Calculated properties

reaction of NbBr5 with HI to form NbBr4I and HBr in the gas phase
functional: transition-state theory with Eckart tunneling on PBE0-D3(BJ)//ωB97X-D3(BJ)
remark: the same calculation in ωB97M-V missed its lab check on rates
log10(k∞/cm³ molecule⁻¹ s⁻¹) at 100 °C: -15.1
log10(k∞/cm³ molecule⁻¹ s⁻¹) at 200 °C: -14.8
log10(k∞/cm³ molecule⁻¹ s⁻¹) at 300 °C: -14.5
log10(k∞/cm³ molecule⁻¹ s⁻¹) at 400 °C: -14.3

the gas-phase protolysis In(CH3)3 + N2H4 → In(NH2NH)(CH3)2 + CH4
functional: transition-state theory with Eckart tunneling on PBE0-D3(BJ)//ωB97X-D3(BJ)
remark: the same calculation in ωB97M-V missed its lab check on rates
log10(k∞/cm³ molecule⁻¹ s⁻¹) at 100 °C: -22.1
log10(k∞/cm³ molecule⁻¹ s⁻¹) at 200 °C: -20.5
log10(k∞/cm³ molecule⁻¹ s⁻¹) at 300 °C: -19.4
log10(k∞/cm³ molecule⁻¹ s⁻¹) at 400 °C: -18.6

gas-phase silylation Ti(N(CH3)2)2Cl2 + SiH4 → Ti(N(CH3)2)2(SiH3)Cl + HCl
functional: transition-state theory with Eckart tunneling on ωB97M-V//ωB97X-D3(BJ)
remark: not checked against measurements
log10(k∞/cm³ molecule⁻¹ s⁻¹) at 100 °C: -41.7
log10(k∞/cm³ molecule⁻¹ s⁻¹) at 200 °C: -35.7
log10(k∞/cm³ molecule⁻¹ s⁻¹) at 300 °C: -31.8
log10(k∞/cm³ molecule⁻¹ s⁻¹) at 400 °C: -29.0

gas-phase reaction MoOCl4 + SiH3OH → MoO(OSiH3)Cl3 + HCl, second reactant: a molecular model of a lone silanol, in its smallest model; surface modeled: silica
functional: transition-state theory with Eckart tunneling on PW6B95-D3(BJ)//ωB97X-D3(BJ)
remark: not checked against measurements
log10(k∞/cm³ molecule⁻¹ s⁻¹) at 100 °C: -17.1
log10(k∞/cm³ molecule⁻¹ s⁻¹) at 200 °C: -16.6
log10(k∞/cm³ molecule⁻¹ s⁻¹) at 300 °C: -16.2
log10(k∞/cm³ molecule⁻¹ s⁻¹) at 400 °C: -15.9

gas-phase abstraction reaction of NbF5 with SiH3 to give NbF4 and SiH3F
functional: transition-state theory with Eckart tunneling on PW6B95-D3(BJ)//ωB97X-D3(BJ)
remark: not checked against measurements; overstated, as the saddle lies below the reactants
log10(k∞/cm³ molecule⁻¹ s⁻¹) at 100 °C: -12.7
log10(k∞/cm³ molecule⁻¹ s⁻¹) at 200 °C: -12.8
log10(k∞/cm³ molecule⁻¹ s⁻¹) at 300 °C: -12.8
log10(k∞/cm³ molecule⁻¹ s⁻¹) at 400 °C: -12.8

gas-phase ligand-exchange reaction SiF4 + Si2H6 → SiHF3 + SiH3SiH2F
functional: transition-state theory with Eckart tunneling on r2SCAN-D4//ωB97X-D3(BJ)
remark: not checked against measurements
log10(k∞/cm³ molecule⁻¹ s⁻¹) at 100 °C: -36.7
log10(k∞/cm³ molecule⁻¹ s⁻¹) at 200 °C: -31.8
log10(k∞/cm³ molecule⁻¹ s⁻¹) at 300 °C: -28.6
log10(k∞/cm³ molecule⁻¹ s⁻¹) at 400 °C: -26.3

gas-phase ligand-exchange reaction TaF5 + BCl3 → TaClF4 + BCl2F
functional: transition-state theory with Eckart tunneling on PBE0-D3(BJ)//ωB97X-D3(BJ)
remark: not checked against measurements; overstated, as the saddle lies below the reactants
log10(k∞/cm³ molecule⁻¹ s⁻¹) at 100 °C: -11.9
log10(k∞/cm³ molecule⁻¹ s⁻¹) at 200 °C: -12.5
log10(k∞/cm³ molecule⁻¹ s⁻¹) at 300 °C: -12.8
log10(k∞/cm³ molecule⁻¹ s⁻¹) at 400 °C: -13.0

gas-phase protolysis CoCp2 + HCOOH → Co(HCOO)Cp + CpH
functional: transition-state theory with Eckart tunneling on PBE0-D3(BJ)//ωB97X-D3(BJ)
remark: the same calculation in ωB97M-V missed its lab check on rates; part of the path wasn't followed, so the barrier may be higher; needs a change of spin, so may be far slower
log10 of the second-order rate constant (cm^3 molecule^-1 s^-1) for the S = 3/2 pathway at 100 °C in the infinite-pressure limit: -18.0
log10 of the second-order rate constant (cm^3 molecule^-1 s^-1) for the S = 3/2 pathway at 200 °C in the infinite-pressure limit: -17.0
log10 of the second-order rate constant (cm^3 molecule^-1 s^-1) for the S = 3/2 pathway at 300 °C in the infinite-pressure limit: -16.3
log10 of the second-order rate constant (cm^3 molecule^-1 s^-1) for the S = 3/2 pathway at 400 °C in the infinite-pressure limit: -15.7

gas-phase silylation reaction CoCl2 + SiH4 → Co(SiH3)Cl + HCl
functional: transition-state theory with Eckart tunneling on CCSD(T)//ωB97X-D3(BJ)
remark: not checked against measurements; its basis overbinds saddles with such heavy atoms, so the barrier is probably too low
log10(k∞/cm³ molecule⁻¹ s⁻¹) at 100 °C: -31.0
log10(k∞/cm³ molecule⁻¹ s⁻¹) at 200 °C: -26.8
log10(k∞/cm³ molecule⁻¹ s⁻¹) at 300 °C: -24.0
log10(k∞/cm³ molecule⁻¹ s⁻¹) at 400 °C: -22.0

gas-phase reaction Al(CH3CH(CH3)O)(CH3)2 + SiH3NHSiH3 → Al(CH3CH(CH3)O)(N(SiH3)2)(CH3) + CH4, second reactant: a molecular model of an imide bridge; surface modeled: silicon nitride
functional: transition-state theory with Eckart tunneling on PW6B95-D3(BJ)//ωB97X-D3(BJ)
remark: not checked against measurements
log10(k∞/cm³ molecule⁻¹ s⁻¹) at 100 °C: -19.0
log10(k∞/cm³ molecule⁻¹ s⁻¹) at 200 °C: -18.5
log10(k∞/cm³ molecule⁻¹ s⁻¹) at 300 °C: -18.2
log10(k∞/cm³ molecule⁻¹ s⁻¹) at 400 °C: -17.9

reaction of SiH3N(CH3)2 with HCl to form SiH2ClN(CH3)2 and H2 in the gas phase
functional: transition-state theory with Eckart tunneling on ωB97M-V//ωB97X-D3(BJ)
remark: this method missed its lab check on rates
log10(k∞/cm³ molecule⁻¹ s⁻¹) at 100 °C: -29.6
log10(k∞/cm³ molecule⁻¹ s⁻¹) at 200 °C: -26.2
log10(k∞/cm³ molecule⁻¹ s⁻¹) at 300 °C: -23.9
log10(k∞/cm³ molecule⁻¹ s⁻¹) at 400 °C: -22.3

the gas-phase protolysis WOCl4 + H2O2 → WO(OOH)Cl3 + HCl
functional: transition-state theory with Eckart tunneling on CCSD(T)//ωB97X-D3(BJ)
remark: the same calculation in ωB97M-V missed its lab check on rates; its basis overbinds saddles with such heavy atoms, so the barrier is probably too low
log10(k∞/cm³ molecule⁻¹ s⁻¹) at 100 °C: -17.3
log10(k∞/cm³ molecule⁻¹ s⁻¹) at 200 °C: -16.7
log10(k∞/cm³ molecule⁻¹ s⁻¹) at 300 °C: -16.2
log10(k∞/cm³ molecule⁻¹ s⁻¹) at 400 °C: -15.8

gas-phase reaction MoOF4 + Si(CH3)(OSiH3)3 → Mo(OSi(OSiH3)3)(CH3)F4, second reactant: a molecular model of a methyl; surface modeled: a low-k organosilicate
functional: transition-state theory with Eckart tunneling on ωB97M-V//ωB97X-D3(BJ)
remark: not checked against measurements
log10(k∞/cm³ molecule⁻¹ s⁻¹) at 100 °C: -45.4
log10(k∞/cm³ molecule⁻¹ s⁻¹) at 200 °C: -39.2
log10(k∞/cm³ molecule⁻¹ s⁻¹) at 300 °C: -35.1
log10(k∞/cm³ molecule⁻¹ s⁻¹) at 400 °C: -32.2

the gas-phase ligand exchange Pt(CH2CHCH2)2 + Zn(C2H5)2 → Pt(CH2CHCH2)(C2H5) + Zn(CH2CHCH2)(C2H5)
functional: transition-state theory with Eckart tunneling on ωB97M-V//ωB97X-D3(BJ)
remark: not checked against measurements
log10(k∞/cm³ molecule⁻¹ s⁻¹) at 100 °C: -21.7
log10(k∞/cm³ molecule⁻¹ s⁻¹) at 200 °C: -19.9
log10(k∞/cm³ molecule⁻¹ s⁻¹) at 300 °C: -19.1
log10(k∞/cm³ molecule⁻¹ s⁻¹) at 400 °C: -18.5

the gas-phase reaction HfCl4 + Si(OOH)(OSiH3)3 → Hf(OOSi(OSiH3)3)Cl3 + HCl, second reactant: a molecular model of a hydroperoxide; surface modeled: silica
functional: transition-state theory with Eckart tunneling on PW6B95-D3(BJ)//ωB97X-D3(BJ)
remark: not checked against measurements; another of the model's groups binds in the highest saddle, which may lie too low; overstated, as the saddle lies below the reactants
log10(k∞/cm³ molecule⁻¹ s⁻¹) at 100 °C: -12.5
log10(k∞/cm³ molecule⁻¹ s⁻¹) at 200 °C: -13.3
log10(k∞/cm³ molecule⁻¹ s⁻¹) at 300 °C: -13.8
log10(k∞/cm³ molecule⁻¹ s⁻¹) at 400 °C: -14.2

gas-phase ligand exchange Pt(MeCp)(CH3)3 + BH3 → PtH(MeCp)(CH3)2 + BH2CH3
functional: transition-state theory with Eckart tunneling on ωB97M-V//ωB97X-D3(BJ)
remark: not checked against measurements
log10(k∞/cm³ molecule⁻¹ s⁻¹) at 100 °C: -23.8
log10(k∞/cm³ molecule⁻¹ s⁻¹) at 200 °C: -21.7
log10(k∞/cm³ molecule⁻¹ s⁻¹) at 300 °C: -20.3
log10(k∞/cm³ molecule⁻¹ s⁻¹) at 400 °C: -19.3

the gas-phase protolysis SiH2I2 + N2H4 → SiHI2NHNH2 + H2
functional: transition-state theory with Eckart tunneling on r2SCAN-D4//ωB97X-D3(BJ)
remark: the same calculation in ωB97M-V missed its lab check on rates
log10(k∞/cm³ molecule⁻¹ s⁻¹) at 100 °C: -29.1
log10(k∞/cm³ molecule⁻¹ s⁻¹) at 200 °C: -26.2
log10(k∞/cm³ molecule⁻¹ s⁻¹) at 300 °C: -24.1
log10(k∞/cm³ molecule⁻¹ s⁻¹) at 400 °C: -22.6

gas-phase silylation reaction In(CH3)3 + SiH4 → In(SiH3)(CH3)2 + CH4
functional: transition-state theory with Eckart tunneling on r2SCAN-D4//ωB97X-D3(BJ)
remark: not checked against measurements
log10(k∞/cm³ molecule⁻¹ s⁻¹) at 100 °C: -29.9
log10(k∞/cm³ molecule⁻¹ s⁻¹) at 200 °C: -26.5
log10(k∞/cm³ molecule⁻¹ s⁻¹) at 300 °C: -24.2
log10(k∞/cm³ molecule⁻¹ s⁻¹) at 400 °C: -22.5

gas-phase silylation reaction Al(CH3)2Cl + SiH2Cl2 → Al(SiHCl2)(CH3)2 + HCl
functional: transition-state theory with Eckart tunneling on ωB97M-V//ωB97X-D3(BJ)
remark: not checked against measurements
log10(k∞/cm³ molecule⁻¹ s⁻¹) at 100 °C: -38.5
log10(k∞/cm³ molecule⁻¹ s⁻¹) at 200 °C: -33.4
log10(k∞/cm³ molecule⁻¹ s⁻¹) at 300 °C: -30.1
log10(k∞/cm³ molecule⁻¹ s⁻¹) at 400 °C: -27.7

gas-phase reaction Al(CH3CH(CH3)O)(CH3)2 + SiH(OSiH3)3 → AlH(CH3CH(CH3)O)(CH3) + Si(CH3)(OSiH3)3, second reactant: a molecular model of a hydride; surface modeled: silica
functional: transition-state theory with Eckart tunneling on PW6B95-D3(BJ)//ωB97X-D3(BJ)
remark: not checked against measurements
log10(k∞/cm³ molecule⁻¹ s⁻¹) at 100 °C: -29.0
log10(k∞/cm³ molecule⁻¹ s⁻¹) at 200 °C: -26.6
log10(k∞/cm³ molecule⁻¹ s⁻¹) at 300 °C: -25.0
log10(k∞/cm³ molecule⁻¹ s⁻¹) at 400 °C: -23.8

gas-phase reaction in which the acetylacetonate complex Ir(acac)(CO)2 oxidatively adds Si2H6 to afford Ir(SiH3)2(acac)(CO)2, acac: acetylacetonate
functional: transition-state theory with Eckart tunneling on r2SCAN-D4//ωB97X-D3(BJ)
remark: the same calculation in ωB97M-V missed its lab check on rates; may be far slower at low pressure
log10(k∞/cm³ molecule⁻¹ s⁻¹) at 100 °C: -25.1
log10(k∞/cm³ molecule⁻¹ s⁻¹) at 200 °C: -22.9
log10(k∞/cm³ molecule⁻¹ s⁻¹) at 300 °C: -21.4
log10(k∞/cm³ molecule⁻¹ s⁻¹) at 400 °C: -20.4

gas-phase oxidative addition Ru(C2H5)Cp(CO) + HCl → RuH(C2H5)CpCl(CO)
functional: transition-state theory with Eckart tunneling on r2SCAN-D4//ωB97X-D3(BJ)
remark: the same calculation in ωB97M-V missed its lab check on rates; may be far slower at low pressure
log10(k∞/cm³ molecule⁻¹ s⁻¹) at 100 °C: -16.4
log10(k∞/cm³ molecule⁻¹ s⁻¹) at 200 °C: -15.5
log10(k∞/cm³ molecule⁻¹ s⁻¹) at 300 °C: -14.9
log10(k∞/cm³ molecule⁻¹ s⁻¹) at 400 °C: -14.5

reaction of MoCl4 with N2H4 to form Mo(NH2NH)Cl3 and HCl in the gas phase
functional: transition-state theory with Eckart tunneling on ωB97M-V//ωB97X-D3(BJ)
remark: this method missed its lab check on rates; overstated, as the saddle lies below the reactants
log10(k∞/cm³ molecule⁻¹ s⁻¹) at 100 °C: -11.0
log10(k∞/cm³ molecule⁻¹ s⁻¹) at 200 °C: -11.6
log10(k∞/cm³ molecule⁻¹ s⁻¹) at 300 °C: -12.0
log10(k∞/cm³ molecule⁻¹ s⁻¹) at 400 °C: -12.2

gas-phase oxidative-addition pathway from Ru(C6H6) + NH3 to RuH(C6H6)(NH2)
functional: transition-state theory with Eckart tunneling on PW6B95-D3(BJ)//ωB97X-D3(BJ) (ωB97X-V for some structures)
remark: the same calculation in ωB97M-V missed its lab check on rates; needs a change of spin, so may be far slower; may be far slower at low pressure
log10 of the high-pressure rate constant k∞ (cm³ molecule⁻¹ s⁻¹) on the triplet potential energy surface at T = 100 °C: -14.8
log10 of the high-pressure rate constant k∞ (cm³ molecule⁻¹ s⁻¹) on the triplet potential energy surface at T = 200 °C: -14.3
log10 of the high-pressure rate constant k∞ (cm³ molecule⁻¹ s⁻¹) on the triplet potential energy surface at T = 300 °C: -13.9
log10 of the high-pressure rate constant k∞ (cm³ molecule⁻¹ s⁻¹) on the triplet potential energy surface at T = 400 °C: -13.6